Computed values

Compound; Symmetry; System; Theory; Electron affinity (EA) [eV]
double perovskite La₂ZnRhO₆; -; (010) slab, 8.5 Å film; r2SCAN meta-GGA; 5.03
HgSbAs; P3m1; (11-20) surface, 9.9 Å film; r2SCAN+SOC; 4.02